Calculated properties

crystal  space group  functional  volume [Å³/atom]
Al3Rb6H4F11  P4/mmm  r²SCAN  18
Ga2Ca6As2Se5  R3m  r2SCAN+rVV10  25